First-principles data

a-InGaZnO₄ at a low density of 5.24 g/cm³, In atom (with a share of the trapped electrons; neighbours O at 2.15, 2.16, 2.21, 2.34 and 2.50 Å; nearest metal In at 3.04 Å; 3.4 Å from the defect) at an O vacancy holding one H (charge -1; as H on metal; the missing O was bonded to 1 In, 1 Ga and 1 Zn; nearest metals Ga at 1.8 Å, Zn at 2.1 Å, In at 2.3 Å, Zn at 2.9 Å and Zn at 3.2 Å) | r2SCAN (remark: a learned potential made the glass; it may ionize in a larger cell; metals trap two of the electrons, and in HSE06 such forms are almost never as stable as charge +1) | excess s-electron population in the atomic sphere over that of the same atom in the absence of the defect 0.07